| Formula | Space group | System | Functional | Calculated band gap [eV] | lab value |
|---|---|---|---|---|---|
| cubic YC₆ | #221 | constrained to the YB₆ lattice | PBE | 0.0 | - |
| cristobalite-type BPO₄ | #82 | P = 1.5 GPa | PBE0@PBE | 10.3 | - |
| tetragonal B₂NP | #122 | biaxially strained by +0.5% in the (110) plane | HSE06@PBE | 3.3 | - |
| tetragonal CaCuO₂ | #123 | - | PBE+D3 | 0.0 | band gap 1.5 eV |